Compound	Space group	System	Functional	Remark	Result
delta-zirconium(II) hydride	-	geometry optimized at the r²SCAN level	r²SCAN	the lattice has imaginary phonons at 295 K in one or more functionals	ballistic conductance per area (across the (001) plane) 0.536 ×10¹⁵ S/m²; ballistic conductance per area (across the (110) plane) 0.557 ×10¹⁵ S/m²; ballistic conductance per area (across the (111) plane) 0.568 ×10¹⁵ S/m²
Ta3Ga2	P4/mbm	geometry optimized at the r²SCAN level	r²SCAN	-	ballistic conductance per area (across the (001) plane) 0.553 ×10¹⁵ S/m²; ballistic conductance per area (across the (100) plane) 0.327 ×10¹⁵ S/m²; ballistic conductance per area (across the (110) plane) 0.308 ×10¹⁵ S/m²; ballistic conductance per area (across the (101) plane) 0.503 ×10¹⁵ S/m²; ballistic conductance per area (across the (111) plane) 0.469 ×10¹⁵ S/m²
Ti2P	P-62m	r2SCAN structure	LAK	-	ballistic conductance per area (across the (0001) plane) 0.322 ×10¹⁵ S/m²; ballistic conductance per area (across the (10-10) plane) 0.358 ×10¹⁵ S/m²; ballistic conductance per area (across the (11-20) plane) 0.356 ×10¹⁵ S/m²; ballistic conductance per area (across the (10-11) plane) 0.336 ×10¹⁵ S/m²
Au2Be	I4/mmm	geometry optimized at the r²SCAN level	r²SCAN	-	ballistic conductance per area (across the (001) plane) 0.846 ×10¹⁵ S/m²; ballistic conductance per area (across the (100) plane) 0.870 ×10¹⁵ S/m²; ballistic conductance per area (across the (110) plane) 0.842 ×10¹⁵ S/m²; ballistic conductance per area (across the (101) plane) 0.860 ×10¹⁵ S/m²; ballistic conductance per area (across the (111) plane) 0.859 ×10¹⁵ S/m²
YRh3Si2	P6/mmm	r2SCAN structure	r²SCAN	-	ballistic conductance per area (across the (0001) plane) 0.716 ×10¹⁵ S/m²; ballistic conductance per area (across the (10-10) plane) 0.252 ×10¹⁵ S/m²; ballistic conductance per area (across the (11-20) plane) 0.257 ×10¹⁵ S/m²; ballistic conductance per area (across the (10-11) plane) 0.596 ×10¹⁵ S/m²
Sc2Au2Sn	P4/mbm	geometry optimized at the r²SCAN level	GGA-PBEsol	-	ballistic conductance per area (across the (001) plane) 0.633 ×10¹⁵ S/m²; ballistic conductance per area (across the (100) plane) 0.241 ×10¹⁵ S/m²; ballistic conductance per area (across the (110) plane) 0.233 ×10¹⁵ S/m²; ballistic conductance per area (across the (101) plane) 0.595 ×10¹⁵ S/m²; ballistic conductance per area (across the (111) plane) 0.564 ×10¹⁵ S/m²
TiCu2P	I41/amd	geometry optimized at the r²SCAN level	r²SCAN	-	ballistic conductance per area (across the (001) plane) 0.347 ×10¹⁵ S/m²; ballistic conductance per area (across the (100) plane) 0.458 ×10¹⁵ S/m²; ballistic conductance per area (across the (110) plane) 0.489 ×10¹⁵ S/m²; ballistic conductance per area (across the (101) plane) 0.457 ×10¹⁵ S/m²; ballistic conductance per area (across the (111) plane) 0.488 ×10¹⁵ S/m²
HfRhSi	Pnma	r2SCAN-relaxed structure, b < a < c	LAK	-	ballistic conductance per area (across the (111) plane) 0.454 ×10¹⁵ S/m²